DFT results

Calculations on Mn5ZrSi8O24 (space group P4/nbm) with r2SCAN+U+rVV10 (remark: the magnetic order is undecided) yield a magnetic moment of 0.61 μB/atom.
With r2SCAN, we obtain for HgCdAl4O8 (space group F-43m) a magnetic moment of 0.00 μB/atom.
Calculations on GdRhC6 (space group P-3m1) with r2SCAN (remark: the magnetic order is undecided) yield a magnetic moment of 0.87 μB/atom.
Calculations on Rb2Zn3S4 (space group Ibam) with HSE06 yield a magnetic moment of 0.00 μB/atom.
With r2SCAN, we obtain for YHfF7 (space group P21/m) a magnetic moment of 0.00 μB/atom.
Calculations on KTaSe3 (space group Cmc2_1) with r2SCAN yield a magnetic moment of 0.00 μB/atom.
Calculations on Pb2AlCl7 (space group P31m) with r2SCAN+rVV10 yield a magnetic moment of 0.00 μB/atom.
With r2SCAN+rVV10, we obtain for Cs3CdCl5 (space group I4/mcm) a magnetic moment of 0.00 μB/atom.
With r2SCAN, we obtain for Li3La2N3 (space group R-3m) a magnetic moment of 0.00 μB/atom.
With r2SCAN, we obtain for CsKTeBr4 (space group Pmmm) a magnetic moment of 0.00 μB/atom.
With r2SCAN, we obtain for Li10Ti3Si2O15 (space group Cmc2_1) a magnetic moment of 0.00 μB/atom.
Calculations on NaAgS (space group Fddd) with r2SCAN yield a magnetic moment of 0.00 μB/atom.
Calculations on Ag4U3O10 (space group Cmmm) with r2SCAN+U (remark: the magnetic order is undecided) yield a magnetic moment of 0.06 μB/atom.
Calculations on sodium tetrathiosilicate (space group P-43m) with PBE yield a magnetic moment of 0.00 μB/atom.
Calculations on BaGeOS2 (space group P212121) with r2SCAN+rVV10 yield a magnetic moment of 0.00 μB/atom.
Calculations on RbF·H2O (space group Pnma) with r2SCAN+rVV10 yield a magnetic moment of 0.00 μB/atom.
Calculations on KNa2LiBe2F8 (space group P-3m1) with r2SCAN yield a magnetic moment of 0.00 μB/atom.
Calculations on Li5Zn2P3 (space group Imm2) with LAK yield a magnetic moment of 0.00 μB/atom.
With r2SCAN, we obtain for Dy2Ga5Ge7 (space group P1) (remark: 4f moments left out) a magnetic moment of 0.00 μB/atom.
With r2SCAN, we obtain for Mg2AsN3 (space group Cmc2_1) a magnetic moment of 0.00 μB/atom.
With HSE06, we obtain for Rb2KP (space group P63/mmc) a magnetic moment of 0.00 μB/atom.
With r2SCAN, we obtain for Mn3SiC (space group Cmcm) a magnetic moment of 1.47 μB/atom.
Calculations on LuHfIrZn (space group P4/nmm) with r2SCAN yield a magnetic moment of 0.00 μB/atom.
Calculations on V2Os (space group I4/mmm) with PBE yield a magnetic moment of 0.00 μB/atom.